| Compound | Case | Method | Remark | Energy at s = 0.12 Å relative to the initial state [meV per 4-atom cell] | Energy at s = 0.26 Å relative to the initial state [meV per 4-atom cell] | Energy at s = 0.38 Å relative to the initial state [meV per 4-atom cell] | Energy at s = 0.47 Å relative to the initial state [meV per 4-atom cell] | Energy at s = 0.6 Å relative to the initial state [meV per 4-atom cell] |
|---|---|---|---|---|---|---|---|---|
| SnS-type monolayer SnS | at -2% biaxial strain, uniform polarization reversal at fixed lattice, s is the path length over all atoms | r2SCAN+rVV10 | not checked against measurements | 14.8 | 50.2 | 63.7 | 60.0 | 54.1 |